Computed values

TlTi2F7 [Cmmm, no. 65] / r²SCAN+U / Vzz(Tl) -6.13 ×10²¹ V/m² / electric field gradient asymmetry η at the thallium nucleus 0.87 / Vzz(Ti) 7.28 ×10²¹ V/m² / electric field gradient asymmetry η at the titanium nucleus 0.10 / Ti NQCC (absolute value) 43.5 MHz / highest pure quadrupole resonance frequency of titanium 9.31 MHz
PtPoBr2 [P21/m, no. 11] / r²SCAN+rVV10 / Vzz(Po) -67.1 ×10²¹ V/m² / electric field gradient asymmetry η at the polonium nucleus 0.05
Ni2GaAs [P21/c, no. 14] / r²SCAN / Vzz(Ga) 5.72 ×10²¹ V/m² / electric field gradient asymmetry η at the gallium nucleus 0.51 / Ga NQCC (absolute value) 23.6 MHz / highest pure quadrupole resonance frequency of gallium 12.3 MHz / Vzz(As) -7.46 ×10²¹ V/m² / electric field gradient asymmetry η at the arsenic nucleus 0.41
Y2CuSi [Amm2, no. 38] / r²SCAN / Vzz(Cu) 4.26 ×10²¹ V/m² / electric field gradient asymmetry η at the copper nucleus 0.11 / Cu NQCC (absolute value) 22.7 MHz / highest pure quadrupole resonance frequency of copper 11.4 MHz / Vzz(Si) -1.26 ×10²¹ V/m² / electric field gradient asymmetry η at the silicon nucleus 0.21